DFT results

[LAK on r²SCAN geometries] amorphous InGaZnO₄ generated with a cooling rate of 270 K/ps, O atom (bonded to 2 Ga and 2 Zn; 3.88 Å from the defect) at an O vacancy (charge +2; the missing O was bonded to 2 In and 2 Zn; nearest metals In at 2.4 Å, Zn at 2.4 Å, In at 2.4 Å, Zn at 2.5 Å and Zn at 3.2 Å) (remark: such values missed their lab check; a learned potential made the glass): ¹⁷O C_Q = 2.54 MHz